Computed values

Within DD-PBE0 on HSE06 geometries, the point defect Pt_{Si} in beta-Si3N4 (charge -1, spin 1/2, about C1 symmetry, nucleus: N with 3 Si at 1.74 to 1.78 Å, 3.04 Å from the atom with the most spin) is found to have an isotropic hyperfine parameter A_iso of ¹⁴N of 6.81 MHz, a dipolar hyperfine coupling T of ¹⁴N (A∥ = A_iso + 2T) of 1.77 MHz, a ¹⁴N quadrupole coupling constant e²qQ/h of -2.05 MHz and a site spin magnetisation (Voronoi-cell integration) of 0.037 electrons.

A v_{B}-v_{N} pair in h-BN in P63/mmc (at the measured lattice, charge -1, spin 1/2, about C2v symmetry, nucleus: N with 2 B at 1.39 to 1.40 Å, with the most spin, mean of 2 alike) was studied in r²SCAN on HSE06 geometries (remark: in a test radical the isotropic part was over 25% off the all-electron value), where its isotropic hyperfine parameter A_iso of ¹⁴N equals 115 MHz and its dipolar hyperfine coupling T of ¹⁴N (A∥ = A_iso + 2T) equals 22.2 MHz.

Al on Si's site in Si2N2O in Cmc21 (charge 0, spin 1/2, about C1 symmetry, nucleus: N with 2 Si at 1.76 Å and 1 Al at 1.93 Å, with the most spin) was studied in DD-PBE0 on HSE06 geometries, where its isotropic hyperfine parameter A_iso of ¹⁴N equals 26.6 MHz, its dipolar hyperfine coupling T of ¹⁴N (A∥ = A_iso + 2T) equals 38.5 MHz, its ¹⁴N quadrupole coupling constant e²qQ/h equals 4.97 MHz and its site spin magnetisation (Voronoi-cell integration) equals 0.822 electrons.

The point defect Al_{N} in AlN (charge -1, spin 1/2, about Cs symmetry, nucleus: N with 4 Al at 1.85 to 1.93 Å, 3.33 Å from the atom with the most spin, mean of 2 alike) was studied in PBEsol on HSE06 geometries, where its isotropic hyperfine parameter A_iso of ¹⁴N equals 3.53 MHz, its dipolar hyperfine coupling T of ¹⁴N (A∥ = A_iso + 2T) equals 0.86 MHz and its site spin magnetisation (Voronoi-cell integration) equals 0.016 electrons.

Within HSE, the point defect Co_{i} in GaN (charge +1, spin 1, about C3v symmetry, nucleus: N with 4 Ga at 1.96 to 2.00 Å, 2.41 Å from the atom with the most spin, mean of 3 alike) is found to have an isotropic hyperfine parameter A_iso of ¹⁴N of 9.09 MHz, a dipolar hyperfine coupling T of ¹⁴N (A∥ = A_iso + 2T) of 1.15 MHz, a ¹⁴N quadrupole coupling constant e²qQ/h of -0.44 MHz, an EFG asymmetry parameter η of 0.05, a site spin magnetisation (Voronoi-cell integration) of 0.033 electrons and an integrated s spin density inside the atomic PAW sphere of 0.006 electrons.

Within DD-PBE0 on HSE06 geometries, a N_{O}-N_{O} pair in monoclinic HfO2 in P21/c (charge +1, spin 1/2, on the O site with 3 Hf at a mean 2.08 Å and the O site with 3 Hf at a mean 2.08 Å, about C1 symmetry, nucleus: N with 1 N at 1.36 Å and 3 Hf at 2.19 to 2.20 Å, part of the defect, 1.36 Å from the atom with the most spin) is found to have an isotropic hyperfine parameter A_iso of ¹⁴N of 3.24 MHz, a dipolar hyperfine coupling T of ¹⁴N (A∥ = A_iso + 2T) of 12.8 MHz and a site spin magnetisation (Voronoi-cell integration) of 0.242 electrons.